| Compound | Symmetry | System | Functional | Remark | Defect formation energy [eV] |
|---|---|---|---|---|---|
| RuRhPt2Al4 | P4mm | neutral Al vacancy (next to 8 Pt), 32-atom cell, from the pure elements | TM | doubtful: it includes the strain energy of another functional's geometry | 1.65 |